DFT results

According to DFT-PBEsol, GaCuSTe (R3m, #160) has a formation enthalpy of -0.35 eV/atom.

At the PET-MAD-S 1.6 (machine-learned potential) level, the (112̄0) surface of Zn₅S₄Se (R3m, #160) (5.8 Å thick) shows a specific surface energy of 0.55 J/m^2.

According to revPBE, N incorporated on the O sublattice (site 2 of 3) in Ru₂SrBaO₆ (Imm2, #44) (dopant: N, 16.7%) has a density of states within about 0.4 eV of the Fermi energy of 0.400 states/eV per atom, a spin polarisation near the Fermi level of -4.25 %, a net spin magnetic moment per cell of 0.268 Bohr magnetons and a highest spin moment of any atom of 0.085 Bohr magnetons.

According to r²SCAN+rVV10, a sheet of α-plumbous oxide (P4/nmm, #129) (3 ML) has a VBM depth below vacuum of 4.37 eV.

At the HSE03 level, Cu2O (Pn-3m) shows a theoretical E_g^dir of 1.795 eV. Experimentally, it has a band gap of 2.1 eV (cuprite).

According to DFT-PBE, the (010) surface of TaNbSi₂ (Amm2, #38) (9.8 Å thick) has a specific surface energy of 2.08 J/m^2.

At the DFT-PBE level, a neutral Cu monovacancy (site 1 of 3) in CuSnO₂ (Pm, #6) (calculated in a cell of 24 atoms) shows an average nearest-neighbor outward relaxation at the defect site of 0.124 angstrom and a largest displacement magnitude among host-lattice atoms of 0.227 angstrom.

According to DFT-HSE06, a sheet of Mo₃WO₁₂ (Amm2, #38) (2 ML) (remark: doubtful) has a VBM depth below vacuum of 8.69 eV.